Tl2O (R-3m), neutral Cu interstitial, 24-atom cell, O-rich by hybrid DFT (HSE06) (remark: doubtful: it includes the strain energy of another functional's geometry) → energy of formation 1.14 eV
(101̄0) BaV₂CoO₈ surface (P3̄), 13.4 Å thick by hybrid DFT (HSE06) (remark: doubtful: this k-mesh is coarse for a metal) → ionisation energy 8.40 eV
InSbS₃ (C2/m), two-dimensional crystal, 1 ML by HSE06+D3 → average distance from each atom to its closest neighbor 2.520 Å, z_max − z_min of the atomic positions 6.501 Å, length of lattice vector a 3.969 Å, cell length b 6.442 Å
CaAuZn₂Ga (Fmm2) by hybrid DFT (HSE06) → density of states within about 0.4 eV of the Fermi energy 0.393 states/eV per atom, G_Hill 16.82 GPa, VRH Young's modulus 46.42 GPa, ν (Hill average) 0.380, polycrystalline longitudinal sound velocity 3.470 km s⁻¹, aggregate shear-wave velocity V_S 1.525 km s⁻¹
MgTi₄N₅ (Immm) by r²SCAN+rVV10 → density of states within about 0.2 eV of the Fermi energy 0.311 states/eV per atom
HfSnPtS₆ (P3m1), neutral Pt antisite on the Sn site (Pt_Sn), supercell size: 36 atoms, reference: pure elements by DFT (LDA) (remark: doubtful: it includes the strain energy of another functional's geometry) → energy of formation -0.27 eV
K3Cu3P2 (R-3m), neutral He interstitial, 32-atom cell, from the pure elements by DFT (PBEsol) → energy of formation 0.75 eV
Nb5WMo4 (P4/mmm), (101) surface, 6.3 Å film by hybrid DFT (HSE06) → workfunction 3.66 eV
Cd₂SeTe (P4/nmm) by DFT (LDA) → density of states within about 0.4 eV of the Fermi energy 0.349 states/eV per atom
CaCu6Si2 (P4/mmm), Sb substituting for Si, 1 in 8 by r²SCAN+SOC → density of states within about 0.4 eV of the Fermi energy 0.275 states/eV per atom
Sr₂RhPtN (P4/mmm) by hybrid DFT (HSE06) → density of states within about 0.4 eV of the Fermi energy 0.230 states/eV per atom, G_Hill 40.66 GPa, VRH Young's modulus 104.1 GPa, c11 117.3 GPa, c12 33.29 GPa, c13 32.71 GPa
V3Sn5Ge (C2) by DFT (r2SCAN) → density of states within about 0.4 eV of the Fermi energy 0.417 states/eV per atom, spin polarisation near the Fermi level -13.78 %, G_Hill 61.97 GPa, VRH Young's modulus 155.1 GPa, max. atomic spin moment m_s 1.462 Bohr magnetons, energy of mixing ΔE_mix (reference states: VGe₂ and VSn₂, both in space group P6222) 32.14 meV per atom